Computed values

| crystal | symmetry | case | theory | remark | result |
|---|---|---|---|---|---|
| La3PdIn11 | P4/mmm | neutral In vacancy (site 3 of 4), 30-atom cell, from the pure elements | BEEF-vdW | doubtful: it includes the strain energy of another functional's geometry | defect formation energy 0.99 eV |
| B1 Ca1 N3 Sr2 | P4/mmm, #123 | (1 1 0) slab, 7.8-Å-thick slab | PBEsol | - | ionization energy 2.83 eV |
| orthorhombic perovskite YGaO3 | - | (0 0 1) slab, 10.5-Å-thick slab | r2SCAN | - | surface energy 1.57 J/m2 |
| Cr2 F14 Na4 Ni1 Pd1 | C2/m, #12 | - | PBEsol | - | density 3.722 g/cm³; mean distance to the nearest neighbour 2.004 Å; lattice constant a 10.38 Å; lattice constant b 10.32 Å; lattice constant c 7.242 Å; β of the conventional cell 133.8 ° |
| Ca6S2OCl6 | P-31m | - | GAM | - | mean electronic relative permittivity 3.178; long-wavelength refractive index (mean over directions) 1.783; birefringence (extraordinary less ordinary index) -0.113 |
| As1 Be1 Li1 | P63mc, #186 | (11-20) slab, 7.7-Å-thick slab | r2SCAN+D4 | - | electron affinity 2.89 eV |
| Co1 Cu1 Ge2 Hf2 | P3m1, #156 | (11-20) slab, 6.1-Å-thick slab | PBEsol | - | net moment 0.08 μB/atom |
| Br4 Hg1 Ti2 | C2/m, #12 | (0 1 0) slab, 6.9-Å-thick slab | MS0 | - | ionization energy 4.36 eV |
| Al1 Ga5 P5 Sb1 | Pmm2, #25 | neutral vacancy on the phosphorus sublattice (VP) (site 4 of 5), 24-atom cell, chemical potentials of the pure elements | OFR2 | doubtful: it includes the strain energy of another functional's geometry | defect formation energy 2.89 eV |
| Ba1 Cu1 Se3 Y1 | P21/m, #11 | (0 1 0) slab, 4.1-Å-thick slab | r2SCAN | - | electron affinity 2.64 eV |
| L12 TiAl3 | - | - | HSEsol | - | density of states within about 0.4 eV of the Fermi level 0.434 states/eV per atom |
| Sb4 Te3 | R-3m, #166 | antimony-site magnesium (MgSb) (6-fold site), substitution level 1/16 | HSE06 | doubtful: it includes the strain energy of another functional's geometry | substitution energy -1.84 eV |
| Ca2RhPdN | P4/mmm | C substituting for N, 1 in 6 | PBEsol+DMFT | - | largest lasting moment of a d shell in the paramagnet 0.112 μB; largest instantaneous moment of a d shell 1.189 μB |
| Hg5 Se3 Te2 | Imm2, #44 | - | PBEsol | - | energy of formation -0.18 eV/atom |
| Cd1 Hg3 S10 Zn6 | Pm, #6 | - | SevenNet-l3i5 (machine-learned potential) | - | energy of mixing from Hg2Zn3S5 and Cd2Zn3S5 in the R3m structure 0.406 meV/atom |
| TaMoSi2C4 | P3m1 | Sc substituting for Mo, 1 in 4 | HSE06 | - | density of states within about 0.4 eV of the Fermi level 0.239 states/eV per atom |